DFT results

Al2 As2 Ga1 Sb1 (#119) (+2.25% [100] uniaxial strain, lateral dimensions fixed) was studied in DD-r2SCANH, where its computed E_g equals 1.46 eV.
Within HSE06, Sc4Ga3N7 (R3m) is found to have a computed E_g of 1.70 eV.
Within SCAN+rVV10, Ga1 Ge1 Mo4 (#123) is found to have a computed E_g of 0.00 eV.
Within PBEsol+SOC, Cl4 Mo1 O1 Tl1 (#5) is found to have a computed E_g of 0.15 eV.
Within HISS, In2 N4 Sc1 Y1 (#99) (biaxial ε_∥ = -1%, (001) plane) is found to have a computed E_g of 2.17 eV.
Within HSEsol, C4 Si1 Ta2 Ti1 (#10) is found to have a computed E_g of 0.00 eV.
Within TM, gurimite (Ba3V2O8) is found to have a computed E_g of 3.83 eV. When it is measured, the optical gap is 4.0 eV (rhombohedral, fundamental absorption boundary, optical absorption).
B1 C3 Ti4 (#8) was studied in BLYP, where its computed E_g equals 0.00 eV.
Within vdW-DF-cx, F (R-3m) (at 1 GPa) is found to have a computed E_g of 2.09 eV.
Ge1 Se1 (#63) (lattice parameters set to GeTe values) was studied in vdW-DF-C09 (remark: doubtful: it relaxed to a cell whose proportions differ from the given one's by over 8%), where its computed E_g equals 0.00 eV. As measured, unstrained Ge1 Se1 (orthorhombic) has a band gap of 1.2 eV (approximate value).
Within LC-ωPBE, As2 Ba1 Mg1 Sr1 (#36) is found to have a computed E_g of 6.09 eV.
Within GW (G0W0@PBEsol), In1 Nb1 Ru2 (#225) is found to have a computed E_g of 0.00 eV.